DFT results

| Formula | Symmetry | System | Theory | Remark | Lowest optical phonon at the zone centre (negative if imaginary) [cm⁻¹] |
|---|---|---|---|---|---|
| Nb₁₀Pb₇ | No. 162 | - | PBEsol | - | 44.83 |
| C₆H₁₂N₂S₄ | No. 2 | at 4 GPa | r2SCAN+D3(BJ) | - | 95.82 |
| PbTiH₄ | No. 166 | - | PBEsol | - | -359.1 |
| CaPd₂GeSi | No. 129 | - | MACE-MPA-0 (machine-learned potential) | - | 55.93 |
| ordered CoIr₂Ga₀.₅Al₀.₅ | No. 123 | - | MACE-MPA-0 (machine-learned potential) | - | 20.54 |
| MnFe8Ni3 | Pmmm | - | SevenNet-0 (machine-learned potential) | - | 46.62 |
| Li2Tl2SiS6 | Cc | - | PBEsol | - | 32.37 |
| In₅GaN₃As₃ | No. 156 | - | MACE-MPA-0 (machine-learned potential) | - | -173.1 |
| Cd₆S₅Te | No. 146 | - | PET-OMat-S (machine-learned potential) | - | 38.82 |
| CoRhAl₄ | No. 65 | - | PET-OMat-S (machine-learned potential) | - | -40.16 |
| ZrMoCN | No. 156 | - | PET-OMat-S (machine-learned potential) | - | 71.71 |
| C18H12AgS12 | P-1 | - | rVV10 | - | 42.81 |
| YRuZn₄ | No. 216 | - | PET-OMAD-S (machine-learned potential) | - | 91.45 |
| SrGaSiH | No. 156 | -1.2% biaxial strain in the (10-10) plane | HSE06 | - | 129.9 |
| Ti3Ir | P4/mmm | - | PBEsol | - | 152.3 |
| MnFeRhGe | No. 216 | - | PBEsol | - | 207.3 |
| V5Pt | C2/m | - | PET-OMat-S (machine-learned potential) | - | 137.3 |
| Ca₄BiS₂Cl | No. 139 | - | PET-OMAD-S (machine-learned potential) | - | 57.11 |
| TbPtAs | No. 216 | - | PBEsol | - | 122.5 |
| TiCo₇ | No. 187 | - | PBEsol | doubtful | 124.2 |
| C₇H₃F₂P | No. 11 | - | rVV10 | - | 38.65 |
| BeMn2Se2Te | P3m1 | - | r2SCAN | not the ground state | 40.10 |
| FeCo₆Ga₃ | No. 11 | - | MACE-MPA-0 (machine-learned potential) | - | 93.51 |
| CdGa4O7 | C2/c | - | MACE-MPA-0 (machine-learned potential) | - | 75.28 |